Calculated properties

Q: What does DFT-PBE give for NbO5Ta in Cm?
A: The atomic volume is 14 Å³ per atom.

Q: What does DFT (LDA) give for ScTaC2 in R-3m (remark: doubtful: it includes the strain energy of another functional's geometry)?
A: The E_f is -0.8 eV atom⁻¹.

Q: What does revPBE give for a (110)-oriented surface of CoFeO2 in P4/mmm (8.5 Å film) (remark: not the ground state)?
A: The work function is 3.8 eV.

Task: estimate the DFT-r2SCAN result for a (11-20)-oriented surface of Al2As5GaIn2 in R3m (8.3 Å film).
Answer: computed minimum direct band gap 1.633 eV